DFT results

* hexagonal La$_{2}$SSe$_{2}$ (11-20) surface in No. 187, 7.0 Å thick film: DFT (r2SCAN) IP 3.64 eV
* B1 magnesium sulfide (001) surface, 7.8 Å thick film: RPBE+D3 IP 5.49 eV
* PtPdS$_{4}$, freestanding sheet: DFT-PBE IP 6.28 eV
* monoclinic AuTeI (001) surface in No. 14, 14.3 Å thick film: DFT-PBE IP 5.61 eV
* tetragonal hafnium germanate (001) surface in No. 88, 10.4 Å thick film: DFT (LDA) IP 7.77 eV
* monoclinic zinc metastannate (001) surface in No. 12, 5.8 Å thick film: DFT-PBE IP 7.58 eV
* Ga$_{3}$TeSe$_{2}$, freestanding sheet: DFT-PBE IP 5.60 eV
* InAl2BSb4 in R3m, (11-20) surface, 10.5 Å film: DFT-PBE IP 4.47 eV
* rhombohedral ordered In$_{0.5}$Ga$_{0.5}$Se in No. 160, freestanding sheet, N = 3 layers: MS2 (remark: doubtful) IP 5.85 eV
* monoclinic lanthanum tantalate (110) surface in No. 12, 7.7 Å thick film: DFT-PBEsol IP 6.20 eV
* α-Ga2O3 in R-3c, (0001) surface, 6.7 Å film: DFT-PBEsol IP 7.20 eV
* trigonal PbZnSSe (11-20) surface in No. 156, 7.9 Å thick film: MS2 (remark: doubtful: the cells may differ in a second way, such as a distortion that only some of them made, so their differences needn't come from the stated change) IP 5.48 eV